First-principles data

1. Li3Sb in Fm-3m: PBEsol on HSE06 bands + spin-orbit coupling electron mobility at 300 K (mean over directions) 117.5 cm²/(V s), electron mobility at 300 K (in the strained plane, on average) 117.5 cm²/(V s), electron mobility at 300 K (normal to the strained plane) 117.5 cm²/(V s), hole mobility at 300 K (mean over directions) 96.05 cm²/(V s), hole mobility at 300 K (in the strained plane, on average) 96.05 cm²/(V s), hole mobility at 300 K (normal to the strained plane) 96.05 cm²/(V s)
2. chalcopyrite ZnSiP2 in I-42d, -1% biaxial strain in the (100) plane: PBEsol on HSE06 bands + spin-orbit coupling electron mobility at 300 K (mean over directions) 663.0 cm²/(V s), electron mobility at 300 K (in the strained plane, on average) 568.2 cm²/(V s), electron mobility at 300 K (normal to the strained plane) 852.6 cm²/(V s); vs experiment: unstrained ZnSiP2 (chalcopyrite, I-42d): electron mobility 100 cm²/(V s)